At the r2SCAN+U level, BaSr7MnFe7O24 (R3m) shows an electrons per atom (filled shells, Ba 5p) of 5.9, a band centre from the Fermi level (filled shells, Ba 5p) of -10.11 eV, an electrons per atom (filled shells, Mn 3d) of 4.8, a band centre from the Fermi level (filled shells, Mn 3d) of -3.90 eV, an electrons per atom (filled shells, Fe 3d) of 5.6 and a band centre from the Fermi level (filled shells, Fe 3d) of -5.96 eV. According to DFT-r2SCAN, monoclinic Sn$_{3}$AlLa$_{3}$ (C2/m) has an electrons per atom (filled shells, La 5d) of 2.2, a band centre from the Fermi level (filled shells, La 5d) of -1.74 eV, an electrons per atom (filled shells, La 4f) of 0.1, a band centre from the Fermi level (filled shells, La 4f) of -1.44 eV, an electrons per atom (filled shells, Al 3p) of 2.0 and a band centre from the Fermi level (filled shells, Al 3p) of -3.20 eV. At the DFT-r2SCAN level, PdH (Fm-3m) shows an electrons per atom (filled shells, Pd 4d) of 9.4, a band centre from the Fermi level (filled shells, Pd 4d) of -2.80 eV, an electrons per atom (filled shells, H 1s) of 1.1 and a band centre from the Fermi level (filled shells, H 1s) of -7.23 eV. According to r2SCAN+U+rVV10, LiCo2Cl6 (C2/c) has an electrons per atom (filled shells, Co 3d) of 7.1, a band centre from the Fermi level (filled shells, Co 3d) of -3.58 eV, an electrons per atom (filled shells, Cl 3p) of 5.5 and a band centre from the Fermi level (filled shells, Cl 3p) of -1.99 eV. At the DFT-r2SCAN level, tetragonal Sn$_{2}$InAg$_{5}$ (I4/mmm) shows an electrons per atom (filled shells, Ag 4d) of 9.8, a band centre from the Fermi level (filled shells, Ag 4d) of -5.09 eV, an electrons per atom (filled shells, In 5s) of 1.3, a band centre from the Fermi level (filled shells, In 5s) of -5.97 eV, an electrons per atom (filled shells, In 5p) of 2.3 and a band centre from the Fermi level (filled shells, In 5p) of -4.13 eV. At the DFT-r2SCAN level, monoclinic GaIr (C2/m) shows an electrons per atom (filled shells, Ir 5d) of 8.1, a band centre from the Fermi level (filled shells, Ir 5d) of -3.14 eV, an electrons per atom (filled shells, Ga 4s) of 1.0, a band centre from the Fermi level (filled shells, Ga 4s) of -8.13 eV, an electrons per atom (filled shells, Ga 4p) of 2.1 and a band centre from the Fermi level (filled shells, Ga 4p) of -5.06 eV. At the DFT-r2SCAN level, hexagonal Sn$_{6}$Fe$_{6}$Tm (P6/mmm) shows an electrons per atom (filled shells, Sn 5p) of 2.9 and a band centre from the Fermi level (filled shells, Sn 5p) of -3.86 eV. At the r2SCAN+rVV10 level, C5H8LiNO4 (No. 1) shows an electrons per atom (filled shells, C 2p) of 2.4, a band centre from the valence band top (filled shells, C 2p) of -4.73 eV, an electrons per atom (filled shells, O 2p) of 4.8, a band centre from the valence band top (filled shells, O 2p) of -2.60 eV, an electrons per atom (filled shells, N 2p) of 3.9 and a band centre from the valence band top (filled shells, N 2p) of -6.74 eV. According to r2SCAN+rVV10, tetragonal Al$_{2}$Te$_{5}$ (I4/m) has an electrons per atom (filled shells, Al 3p) of 1.8, an electrons per atom (filled shells, Te 5s) of 1.8, a band centre from the valence band top (filled shells, Te 5s) of -10.60 eV, an electrons per atom (filled shells, Te 5p) of 4.2 and a band centre from the valence band top (filled shells, Te 5p) of -2.25 eV. According to DFT-r2SCAN, Pd9PtGa2 (P4/mmm) has an electrons per atom (filled shells, Ga 4p) of 2.0 and a band centre from the Fermi level (filled shells, Ga 4p) of -3.92 eV. At the DFT-r2SCAN level, La2NiPt4Ga3 (P-4m2) shows an electrons per atom (filled shells, Pt 5d) of 8.9, a band centre from the Fermi level (filled shells, Pt 5d) of -3.73 eV, an electrons per atom (filled shells, Ga 4s) of 1.2, a band centre from the Fermi level (filled shells, Ga 4s) of -6.97 eV, an electrons per atom (filled shells, Ga 4p) of 2.2 and a band centre from the Fermi level (filled shells, Ga 4p) of -3.43 eV. At the DFT-r2SCAN level, tetragonal PaLi$_{2}$Cl$_{6}$ (P4$_{2}$/mnm) shows an electrons per atom (filled shells, Pa 6d) of 2.1, an electrons per atom (filled shells, Pa 5f) of 1.8, a band centre from the valence band top (filled shells, Pa 5f) of -1.54 eV, an electrons per atom (filled shells, Cl 3p) of 5.4 and a band centre from the valence band top (filled shells, Cl 3p) of -4.02 eV. According to DFT-r2SCAN, MgGa2As2 (P2/m) has an electrons per atom (filled shells, Ga 4s) of 1.1, a band centre from the Fermi level (filled shells, Ga 4s) of -6.73 eV, an electrons per atom (filled shells, Ga 4p) of 1.9, an electrons per atom (filled shells, As 4s) of 1.6, a band centre from the Fermi level (filled shells, As 4s) of -11.04 eV and an electrons per atom (filled shells, As 4p) of 4.1. According to DFT-r2SCAN, monoclinic cobalt diarsenide has an electrons per atom (filled shells, Co 3d) of 7.9, a band centre from the valence band top (filled shells, Co 3d) of -2.03 eV, an electrons per atom (filled shells, As 4s) of 1.7, a band centre from the valence band top (filled shells, As 4s) of -11.12 eV, an electrons per atom (filled shells, As 4p) of 3.4 and a band centre from the valence band top (filled shells, As 4p) of -3.69 eV. According to DFT-r2SCAN, tetragonal Ir$_{9}$RuCr$_{2}$ (P4/mmm) has an electrons per atom (filled shells, Cr 3d) of 5.0, a band centre from the Fermi level (filled shells, Cr 3d) of -2.48 eV, an electrons per atom (filled shells, Ru 4d) of 7.2, a band centre from the Fermi level (filled shells, Ru 4d) of -3.46 eV, an electrons per atom (filled shells, Ir 5d) of 7.8 and a band centre from the Fermi level (filled shells, Ir 5d) of -3.81 eV. At the r2SCAN+U level, monoclinic ZrCrO$_{4}$ (P2/c) shows an electrons per atom (filled shells, Cr 3d) of 3.9, a band centre from the valence band top (filled shells, Cr 3d) of -3.59 eV, an electrons per atom (filled shells, Zr 4d) of 1.7, a band centre from the valence band top (filled shells, Zr 4d) of -4.42 eV, an electrons per atom (filled shells, O 2p) of 4.9 and a band centre from the valence band top (filled shells, O 2p) of -3.64 eV. According to r2SCAN+rVV10, rhombohedral ScCe$_{3}$Rb$_{4}$Se$_{8}$ (R$\bar{3}$m) has an electrons per atom (filled shells, Se 4p) of 4.8 and a band centre from the valence band top (filled shells, Se 4p) of -2.75 eV. According to DFT-r2SCAN, monoclinic AlCu$_{5}$ (C2/m) has an electrons per atom (filled shells, Cu 3d) of 9.8, a band centre from the Fermi level (filled shells, Cu 3d) of -3.34 eV, an electrons per atom (filled shells, Al 3p) of 2.8 and a band centre from the Fermi level (filled shells, Al 3p) of -4.17 eV. At the DFT-r2SCAN level, hexagonal In$_{3}$PtPdSc$_{3}$ (P$\bar{6}$) shows an electrons per atom (filled shells, In 5s) of 1.2, a band centre from the Fermi level (filled shells, In 5s) of -5.85 eV, an electrons per atom (filled shells, In 5p) of 2.4 and a band centre from the Fermi level (filled shells, In 5p) of -2.74 eV. At the DFT-r2SCAN level, cubic BiYSrBaO$_{6}$ (F$\bar{4}$3m) shows an electrons per atom (filled shells, Ba 5p) of 5.9, a band centre from the valence band top (filled shells, Ba 5p) of -10.74 eV, an electrons per atom (filled shells, Y 4d) of 1.4, a band centre from the valence band top (filled shells, Y 4d) of -2.26 eV, an electrons per atom (filled shells, Bi 6s) of 0.9 and a band centre from the valence band top (filled shells, Bi 6s) of -8.15 eV. According to DFT-r2SCAN, orthorhombic Au$_{3}$Ca$_{2}$Sb (Fmmm) has an electrons per atom (filled shells, Au 5d) of 9.8, a band centre from the Fermi level (filled shells, Au 5d) of -4.58 eV, an electrons per atom (filled shells, Sb 5s) of 1.8, a band centre from the Fermi level (filled shells, Sb 5s) of -9.57 eV, an electrons per atom (filled shells, Sb 5p) of 4.4 and a band centre from the Fermi level (filled shells, Sb 5p) of -2.88 eV. According to DFT-r2SCAN, tetragonal Sn$_{4}$CuRh$_{3}$Sr$_{2}$ (P$\bar{4}$m2) has an electrons per atom (filled shells, Sn 5p) of 2.9 and a band centre from the Fermi level (filled shells, Sn 5p) of -2.89 eV. At the DFT-r2SCAN level, La3Au2O (C2/c) shows an electrons per atom (filled shells, O 2p) of 4.6 and a band centre from the Fermi level (filled shells, O 2p) of -5.27 eV. According to DFT-r2SCAN, tetragonal Pt$_{9}$Cr$_{2}$Mo (P4/mmm) has an electrons per atom (filled shells, Mo 4d) of 5.1, a band centre from the Fermi level (filled shells, Mo 4d) of -3.53 eV, an electrons per atom (filled shells, Cr 3d) of 4.9, a band centre from the Fermi level (filled shells, Cr 3d) of -2.06 eV, an electrons per atom (filled shells, Pt 5d) of 8.9 and a band centre from the Fermi level (filled shells, Pt 5d) of -3.79 eV. At the DFT-r2SCAN level, orthorhombic CuPt$_{2}$Ge (Fmmm) shows an electrons per atom (filled shells, Pt 5d) of 9.0, a band centre from the Fermi level (filled shells, Pt 5d) of -3.93 eV, an electrons per atom (filled shells, Cu 3d) of 9.7, a band centre from the Fermi level (filled shells, Cu 3d) of -3.07 eV, an electrons per atom (filled shells, Ge 4s) of 1.5 and a band centre from the Fermi level (filled shells, Ge 4s) of -9.86 eV. At the r2SCAN+rVV10 level, triclinic In$_{2}$Zn$_{2}$HgI$_{6}$ (P$\bar{1}$) shows an electrons per atom (filled shells, In 5p) of 1.1, an electrons per atom (filled shells, I 5p) of 5.4 and a band centre from the valence band top (filled shells, I 5p) of -2.38 eV. At the DFT-r2SCAN level, orthorhombic Pb$_{4}$Pd$_{2}$YbEu (Amm2) shows an electrons per atom (filled shells, Yb 4f) of 13.8, a band centre from the Fermi level (filled shells, Yb 4f) of -0.30 eV, an electrons per atom (filled shells, Pd 4d) of 9.3, a band centre from the Fermi level (filled shells, Pd 4d) of -3.12 eV, an electrons per atom (filled shells, Pb 6s) of 1.5 and a band centre from the Fermi level (filled shells, Pb 6s) of -8.69 eV. At the r2SCAN+rVV10 level, orthorhombic EuBrCl (Pnma) shows an electrons per atom (filled shells, Eu 5d) of 1.0, an electrons per atom (filled shells, Eu 4f) of 7.0, a band centre from the valence band top (filled shells, Eu 4f) of -0.09 eV, an electrons per atom (filled shells, Br 4p) of 5.4, a band centre from the valence band top (filled shells, Br 4p) of -4.63 eV and an electrons per atom (filled shells, Cl 3p) of 5.4. At the r2SCAN+U level, orthorhombic Np$_{2}$SrF$_{11}$ (Ibam) shows an electrons per atom (filled shells, Np 6d) of 1.2, a band centre from the Fermi level (filled shells, Np 6d) of -4.98 eV, an electrons per atom (filled shells, Np 5f) of 3.4, a band centre from the Fermi level (filled shells, Np 5f) of -2.08 eV, an electrons per atom (filled shells, F 2p) of 5.5 and a band centre from the Fermi level (filled shells, F 2p) of -4.01 eV. According to r2SCAN+rVV10, TbAl3Cl12 (P3112) has an electrons per atom (filled shells, Tb 5d) of 1.6, an electrons per atom (filled shells, Al 3p) of 1.4, an electrons per atom (filled shells, Cl 3p) of 5.4 and a band centre from the valence band top (filled shells, Cl 3p) of -1.83 eV. At the DFT-r2SCAN level, monoclinic Zn$_{5}$Ni$_{2}$Y$_{4}$ (P2/m) shows an electrons per atom (filled shells, Y 4d) of 2.5, a band centre from the Fermi level (filled shells, Y 4d) of -1.96 eV, an electrons per atom (filled shells, Ni 3d) of 8.9, a band centre from the Fermi level (filled shells, Ni 3d) of -1.94 eV, an electrons per atom (filled shells, Zn 3d) of 10 and a band centre from the Fermi level (filled shells, Zn 3d) of -7.28 eV. At the DFT-r2SCAN level, hexagonal Ru$_{3}$Fe$_{3}$MgP$_{4}$ (P$\bar{6}$m2) shows an electrons per atom (filled shells, Fe 3d) of 6.9, a band centre from the Fermi level (filled shells, Fe 3d) of -2.48 eV, an electrons per atom (filled shells, Ru 4d) of 7.4, a band centre from the Fermi level (filled shells, Ru 4d) of -3.08 eV, an electrons per atom (filled shells, P 3p) of 3.7 and a band centre from the Fermi level (filled shells, P 3p) of -5.23 eV.